With DFT-PBEsol, we obtain for L21 MnCo2Al ((001) in-plane biaxial strain of +1.5%) an orbital moment of the most magnetic element of 0.015 Bohr magnetons, a total energy per atom referenced to zero strain of 4.305 meV/atom and an average in-plane stress (σxx + σyy)/2 (tensile > 0) of 4.104 GPa.